{"formula": "a single Cu adatom on Si(110), with one H on each top Si atom", "case": "unreacted with the surface", "xc": "PBEsol", "remark": "the same calculation in r2SCAN+rVV10 missed its lab check", "binding energy against the free atom (positive if bound) [eV]": 2.14}